Formula; Space group; Case; Functional; Remark; Magnetic moment [μB per atom]
MnFePtPd; Pmmm; on the lattice of MnFePtNi; TPSS; -; 1.41
RuCuBaYO5; P4mm; (001)-plane biaxial strain: +0.8%; PBEsol; doubtful; 0.06
Ni3PtCo3Fe; Pmm2; -2.4% axial strain in the [010] direction; PBEsol; -; 1.25
FeBi2ScO6; R3; -1.2% axial strain in the [0001] direction; PBEsol; -; 0.50
Ni6CoMn; Pmm2; +3% axial strain in the [001] direction; PBE; -; 1.09
BaSrRu2O6; Fm-3m; -; PBEsol; -; 0.30
SrCrFeO4; Cmc21; -; PBE+U; -; 0.00
PdPt3Fe12; I4/mmm; ε = +2% along [001], all other strain components zero; PBEsol; -; 2.06